Simulation summary

Compound & Case & Theory & Remark & log10(θ) at adsorption-desorption equilibrium for the intact molecule, 250 °C, reactions ignored \\
\hline
amorphous HfO2 film surface with an areal OH density of 6.7/nm² & benzotriazole adsorbed, 1.19 nm² periodic slab, gas held at 10 Pa & transition-state theory on r2SCAN+rVV10 & not checked against measurements; one patch of a glass that a learned potential made & -0.2 \\
clean (111) surface of copper & bis(cyclopentadienyl)cobalt adsorbed on a full inhibitor layer of butanethiol (bound by BuSH → C4H9S* + ½ H2; 6.1 per nm²), 1.48 nm² periodic slab, gas held at 10 Pa & transition-state theory on rev-vdW-DF2//r2SCAN+rVV10 & not checked against measurements; with estimated vibrations & -10.2 \\